DFT results

transition-state theory on ωB97M-V//r2SCAN+rVV10 predicts that the reaction HfCl4 → HfCl3* + Cl* at a full inhibitor layer of CF3C2H4SH (bound by CF3C2H4SH + OH* → C3H4SF3* + H2O; 3.3 per nm²) on amorphous HfO2 with 6.7 OH per nm² (1.19 nm² cell, gas at 10 Pa) (remark: not checked against measurements; from a constrained structure, not a true saddle; one patch of a glass that a learned potential made; the product can fall back, so it assumes a further step that takes 1 s; the top may be a constrained point on the way into the layer; with estimated vibrations) has a base-10 logarithm of the per-site net rate in s⁻¹ at 150 °C, assuming no competing reactions of -7.8, a base-10 logarithm of the per-site net rate in s⁻¹ at 250 °C, assuming no competing reactions of -7.1 and a base-10 logarithm of the per-site net rate in s⁻¹ at 350 °C, assuming no competing reactions of -8.1.
transition-state theory on HSE06-D3(BJ)//r2SCAN+rVV10 gives the reaction Ge-H* + SnCl4 → Ge-SnCl3* + HCl on Ge(100)-(2×1), with one H on each dimer atom (1.28 nm² cell, gas at 10 Pa) (remark: r2SCAN+rVV10 missed its lab check on sticking probabilities; an approximate top, which may be no true saddle) a base-10 logarithm of the per-site net rate in s⁻¹ at 150 °C, assuming no competing reactions of -5.7, a base-10 logarithm of the per-site net rate in s⁻¹ at 250 °C, assuming no competing reactions of -4.5, a base-10 logarithm of the per-site net rate in s⁻¹ at 350 °C, assuming no competing reactions of -3.6 and a base-10 logarithm of the per-site net rate in s⁻¹ at 450 °C, assuming no competing reactions of -2.9.
transition-state theory on rev-vdW-DF2//r2SCAN+rVV10 gives the reaction [C9H16N2]* + Ru(tmm)(CO)3 → [C9H16N2]Ru(tmm)(CO)2* + CO (Ru(tmm)(CO)3 = tricarbonyl(trimethylenemethane)ruthenium) at a full inhibitor layer of 1,3-diisopropylimidazol-2-ylidene (bound by IiPr → IiPr*; 1.3 per nm²) on clean (111) surface of copper (supercell area 1.48 nm², p_gas = 10 Pa) (remark: not checked against measurements; from a constrained structure, not a true saddle; the final products' energy is unknown; with estimated vibrations) a base-10 logarithm of the per-site net rate in s⁻¹ at 150 °C, assuming no competing reactions of -43.5, a base-10 logarithm of the per-site net rate in s⁻¹ at 250 °C, assuming no competing reactions of -35.4 and a base-10 logarithm of the per-site net rate in s⁻¹ at 350 °C, assuming no competing reactions of -29.9.
transition-state theory on r2SCAN+rVV10 gives the reaction O-H* + Mn(iPr-amd)2 → O-Mn(iPr-amd)* + HiPr-amd (Mn(iPr-amd)2 = bis(N,N'-diisopropylacetamidinato)manganese) at a full inhibitor layer of (dimethylamino)trimethylsilane (bound by SiMe3(NMe2) + H* → SiC3H9* + C2H7N; 2.8 per nm²) on amorphous SiO2 with 4.1 OH per nm² (1.45 nm² cell, gas at 10 Pa) (remark: not checked against measurements; a higher saddle may lie on the way; one patch of a glass that a learned potential made; the slab has a lower form; with estimated vibrations) a base-10 logarithm of the per-site net rate in s⁻¹ at 150 °C, assuming no competing reactions of -33.1, a base-10 logarithm of the per-site net rate in s⁻¹ at 250 °C, assuming no competing reactions of -28.1 and a base-10 logarithm of the per-site net rate in s⁻¹ at 350 °C, assuming no competing reactions of -24.6.